First-principles data

[LAK] TaPbS2 (P6_3/mmc), V_S (q = 0), 32-atom simulation cell (remark: doubtful): density of electronic states g(E) within roughly 0.4 eV on either side of the Fermi level = 0.306 states/eV per atom
[DFT-PBE] (11-20) Be2YNbSi2 surface (P-3m1), 5.6 Å slab: mean nearest-neighbour distance = 2.405 Å, vertical distance between the film's topmost and bottommost nuclei = 4.065 Å, shortest interatomic distance = 2.242 Å
[LAK] (11-20) CaMgTe2 surface (P3m1), 9.5 Å slab: conduction band minimum below the vacuum level = 2.64 eV
[PET-OMat-S (machine-learned potential)] GaAl3N4 (P3m1), In_Ga, 1 in every 4 substituted: ΔE_sub = 1.84 eV
[PET-MAD-S 1.6 (machine-learned potential)] YSc2AlN4 (R3m): bulk modulus K = 191 GPa
[DFT-PBEsol] Al3As2Sb (Cm), Si_Sb, 1 in every 5 substituted: a-axis length = 7.115 Å, b-axis lattice constant = 12.37 Å, unit-cell edge length c = 4.047 Å, ⟨d_NN⟩ (dopant site, 4-fold coordination) = 2.450 Å, atomic volume change ΔΩ/Ω_0 = -1.747 %
[DFT-PBEsol] MnPdGe (P-62m), Co_Mn, 1 in every 9 substituted: a-axis length = 6.956 Å, unit-cell edge length c = 3.029 Å, ⟨d_NN⟩ (dopant site, 13-fold coordination) = 2.756 Å, atomic volume change ΔΩ/Ω_0 = -0.350 %
[DFT-r2SCAN] (110) Pb2Sn4Se3Te3 surface (P2/m), 11.3 Å slab: calculated E_g = 0.37 eV
[DFT (LDA)] Mo2SeTe3 (P3m1), V_Mo (q = 0) (next to 6 Te), 24-site supercell, all Δμ = 0 relative to the elemental phases (remark: doubtful: it includes the strain energy of another functional's geometry): formation energy E_f = 2.93 eV
[DFT-PBEsol] Pb5Zr3Ti2O15 (Cm), Ga substituting for Pb (site 3 of 5), 1 in 5: a-axis length = 17.23 Å, b-axis lattice constant = 5.715 Å, unit-cell edge length c = 7.150 Å, ⟨d_NN⟩ (dopant site, 3-fold coordination) = 1.975 Å, atomic volume change ΔΩ/Ω_0 = -0.563 %
[DFT-PBEsol] rocksalt InN, H_i (q = 0), indium-rich, 32 atoms/cell: formation energy E_f = 0.97 eV
[LDA+U] ZrTiN2Cl2 (P2/m), sheet, 2 layers (remark: doubtful: it includes the strain energy of another functional's geometry): cleavage energy = 0.13 J/m2
[r²SCAN+SOC] (110) InBTeF4 surface (F-43m), 13.6 Å slab (remark: doubtful: it includes the strain energy of another functional's geometry): surface energy per unit area = -0.53 J/m2
[revTPSS] (010) Ga2AlAs3 surface (Imm2), 6.1 Å slab: conduction band minimum below the vacuum level = 4.93 eV
[DFT-r2SCAN] PtNi2 (P-3m1), Al_Ni, dopant: Al, 25%: density of electronic states g(E) within roughly 0.4 eV on either side of the Fermi level = 0.913 states/eV per atom, spin polarization P close to the Fermi level = -48.15 %, net μ_spin per cell = 1.851 μB, largest on-site spin moment = 0.888 μB
[DFT-PBEsol] Cu2InAlO4 (R-3m), V_O (q = 0) (next to 1 Cu), 32-site supercell, all Δμ = 0 relative to the elemental phases: formation energy E_f = 3.73 eV
[r²SCAN+D3(BJ)] (11-20) InAl2N2As surface (P3m1), 7.0 Å slab: E_vac − E_VBM = 4.81 eV
[rev-vdW-DF2] (10-10) 4H-SiC surface, hydrogen-terminated film, 10.7 Å thick (remark: doubtful: it includes the strain energy of another functional's geometry): E_surf with the bulk solid and H2 molecules as reference states = 0.231 J/m2
[DFT-PBEsol] (10-10) Na3As-type Li3P surface, 7.3 Å slab: calculated E_g = 0.47 eV
[PET-OMat-S (machine-learned potential)] beta-Si3N4, N_i (q = 0), silicon-rich, 28 atoms/cell: formation energy E_f = 6.98 eV
[DFT (LDA)] GeBiSbTe4 (R3m), 2D sheet, 2L (remark: doubtful): conduction band minimum below the vacuum level = 5.36 eV
[DFT-PBE] (11-20) EuAl2Si2 surface (P-3m1), 6.3 Å slab: mean nearest-neighbour distance = 2.598 Å, vertical distance between the film's topmost and bottommost nuclei = 4.513 Å, shortest interatomic distance = 2.467 Å
[SevenNet-l3i5 (machine-learned potential)] (110) L21 TiFe2Sn surface, 10.5 Å slab: surface energy per unit area = 1.23 J/m2
[DFT-r2SCAN] Al2S3 (Cc): a-axis length = 11.29 Å, b-axis lattice constant = 6.472 Å, unit-cell edge length c = 7.036 Å
[rev-vdW-DF2] Tl4O3 (P2_1/m): reciprocal of the direction-averaged inverse hole effective mass = 0.653 m₀
[DFT-PBEsol] shandite Co3InSnS2, P_Sn, 1 in every 4 substituted: a-axis length = 5.158 Å, unit-cell edge length c = 13.45 Å, ⟨d_NN⟩ (dopant site, 6-fold coordination) = 2.431 Å, atomic volume change ΔΩ/Ω_0 = -1.804 %
[DFT-PBEsol] HfSn3O8 (Pmmm), neutral O vacancy (site 2 of 4), 24-atom cell, from the pure elements: formation energy E_f = 4.22 eV
[r²SCAN+rVV10] 1T-SnS2, 2D sheet, 1 monolayer: cleavage energy = 0.25 J/m2
[DFT-r2SCAN] Ta2Se3S (P3m1) (remark: doubtful: it includes the strain energy of another functional's geometry): ΔE_f = -0.96 eV/atom
[DFT-PBE] Ti4NbN5 (C2/m), neutral N vacancy (next to 1 Nb and 5 Ti), 30-atom cell: density of electronic states g(E) within roughly 0.4 eV on either side of the Fermi level = 0.449 states/eV per atom
[PET-OMat-S (machine-learned potential)] GaP (P3m1), Ru_Ga, 1 in every 18 substituted: ΔE_sub = 1.97 eV
[revPBE] (11-20) PbCdSeTe surface (R3m), 8.7 Å slab (remark: doubtful: it includes the strain energy of another functional's geometry): surface energy per unit area = 0.01 J/m2